Calculated properties

Task: estimate the GGA-PBEsol result for trigonal TiSn₂SiO₈ [No. 156].
Answer: mean electron effective mass 0.73 electron masses

Task: estimate the GGA-PBE result for a neutral Bi vacancy in ScBiFe2O6 [R3] (40-atom cell).
Answer: mean outward shift of the defect site's first shell of neighbours 0.074 Å and largest shift of a host atom 0.343 Å

Q: What does r2SCAN+D3(BJ) give for monoclinic Ga₆TeSe₅ [No. 8]?
A: The mean spacing of the layers is 8.133 Å.

Q: What does PET-MAD-S 1.6 (machine-learned potential) give for hexagonal YAgSi [No. 189]?
A: The formation energy is -0.65 eV per atom.

Task: estimate the GGA-PBE result for the point defect Si_{Al} in a sheet of AlCl₃ (aluminium chloride) (substitution level 1/8).
Answer: lattice constant a 6.039 Å, height between the outermost atoms 2.731 Å, mean distance from the doped site to its 6 nearest neighbours 2.403 Å and change in area per atom 0.572 %

Q: What does GGA-PBE give for the (100) surface of MnP-type PdSi [Pnma] (8.3 Å film)?
A: The density of states within about 0.2 eV of the Fermi level is 0.387 states/eV per atom.

As measured, PbTe (Fm-3m) has a = 6.46 Å (single crystal, 300 K) and a density of 8.15 g/cm³ (altaite, 298 K).
Task: estimate the GGA-PBEsol result for B1 lead telluride.
Answer: lattice constant a 6.435 Å, density 8.347 g/cm³, mean distance to the nearest neighbour 3.217 Å and shortest distance between two atoms 3.217 Å

Task: estimate the DFT-LDA result for the (010) surface of GaAl4P4As [Cm] (7.9 Å film) (remark: doubtful: it includes the strain energy of another functional's geometry).
Answer: surface energy 1.00 J/m²